Within PBEsol, the (100) face of lithium metazirconate [#65] (8.4 Å thin film) is found to have an electron affinity χ of 1.5 eV.
Within HISS, the (100) face of BeZn3Te4 [#121] (11.9 Å thin film) is found to have an electron affinity χ of 4.3 eV.
Within PBEsol, the (110) face of tin ditelluride [#205] (7.9 Å thin film) (remark: doubtful: the cells may differ in a second way, such as a distortion that only some of them made, so their differences needn't come from the stated change) is found to have an electron affinity χ of 4.4 eV.
The (100) surface of BaZnO2 [Pna21] (9.5 Å film) was studied in r2SCAN+D3(BJ), where its electron affinity χ equals 0.7 eV.
Within BLYP, a neutral O vacancy (site 2 of 3) in a sheet of arsenic(III) oxide (20-site supercell) is found to have an electron affinity χ of 2.3 eV.
Within HSE06, the (10-10) surface of HgPo [P3121] (5.3 Å film) is found to have an electron affinity χ of 3.8 eV.
The (110) face of zinc(II) oxide [#87] (17.4 Å thin film) was studied in HSE06, where its electron affinity χ equals 3.8 eV. In experiments on ZnO (P63mc), the electron affinity is 4.2 eV (approximate).
The (010) face of Sr2ZnNAs [#11] (6.0 Å thin film) was studied in MS-PBEl, where its electron affinity χ equals 2.5 eV.